DFT results

- surface reaction Nb(CO)3_ads → Nb(CO)2_ads + CO_ads on NbSi2(10-12), Si termination: rev-vdW-DF2 (remark: this method puts whole depositions too far uphill) reaction energy at infinite separation of the adsorbed species -0.01 eV
- surface reaction CH3OH_ads → CH3_ads + OH_ads on NiSi2(111), Si termination: rev-vdW-DF2 (remark: not checked against measurements) reaction energy at infinite separation of the adsorbed species -2.08 eV
- the reaction CH3CO* → CH3C* + O* on Co(0001): r2SCAN+rVV10//rev-vdW-DF2 (remark: not checked against measurements) reaction energy at infinite separation of the adsorbed species -0.49 eV
- otherwise H-covered Si(001)-2×1 with rebonded SB steps, reaction GeH2(g) → GeH2* (addition to dangling bonds; the Ge atom bridges the two sites) at two neighbouring rebonded atoms at a step's foot (bare Si and bare Si), 4.73 nm² cell: HSE06-D3(BJ)//r2SCAN+rVV10 (remark: not checked against measurements) reaction energy ΔE, separated reactants → product -3.54 eV